First-principles data

[transition-state theory on r²SCAN+rVV10 (no better than guessing on published processes)] bare Cu(111) against SiOCH (modelled by methylated amorphous SiO₂ with 2.8 Si-CH₃ and 1.4 OH per nm²), initial uptake of bis(ethylcyclopentadienyl)ruthenium after the inhibitor hexafluoroacetylacetone (enol) (100 Pa; a full layer wherever it stays), under 10 Pa of precursor (remark: this method missed its lab check on sticking probabilities; first steps on ideal surfaces, not a film's selectivity; one patch of a glass that a learned potential made; the slab may have a lower form; this approach missed its lab check on selectivity; uptake on Cu(111) may be too high; uptake on SiOCH may be too high): log10 of the uptake rate on Cu(111) over that on SiOCH (250 °C) = 7.3, log10 of the uptake rate on Cu(111) over that on SiOCH (350 °C) = 5.4